Computed values

When a neutral C vacancy in ZrTa2AlC2 in P63/mmc (48-atom cell) is calculated with HSE12s (remark: doubtful: the average over energy may be far from the value at the Fermi level itself, and can even change the other way), the near-Fermi-level density of states (DOS, window half-width ≈ 0.4 eV) is 0.237 states/eV per atom.

When a neutral Sc-on-Ir antisite in Sc2IrCu in P4/mmm (32-atom cell) is calculated with WC, the near-Fermi-level density of states (DOS, window half-width ≈ 0.4 eV) is 0.745 states/eV per atom.

We ran rVV10 on TaWS2Te2 in P3m1, No. 156 (remark: doubtful: the average over energy may be far from the value at the Fermi level itself, and can even change the other way) and found that its near-Fermi-level density of states (DOS, window half-width ≈ 0.4 eV) is 0.515 states/eV per atom.

We ran DFT-r2SCAN on Al4B4N7P in Pm, No. 6 and found that its near-Fermi-level density of states (DOS, window half-width ≈ 0.4 eV) is 0.097 states/eV per atom.

When In_Sn (site 1 of 3) in Fe5Sn7 in I4mm, No. 107 (1 in 21) is calculated with r2SCAN+rVV10, the near-Fermi-level density of states (DOS, window half-width ≈ 0.4 eV) is 0.514 states/eV per atom, the spin polarization P close to the Fermi level is -16.93 %, the total spin moment ms of the cell is 35.92 Bohr magnetons and the largest local magnetic moment (spin contribution) is 2.675 Bohr magnetons.

When Nb2Ru6B in Fm-3m is calculated with optB86b-vdW, the near-Fermi-level density of states (DOS, window half-width ≈ 0.4 eV) is 0.734 states/eV per atom.

When Ta3NbRu12 in Im-3m is calculated with WC, the near-Fermi-level density of states (DOS, window half-width ≈ 0.4 eV) is 1.118 states/eV per atom.

We ran DFT (LDA) on Pb substituting for Mg in Heusler MgNi2In in Fm-3m (1 in 8) and found that its near-Fermi-level density of states (DOS, window half-width ≈ 0.4 eV) is 0.593 states/eV per atom.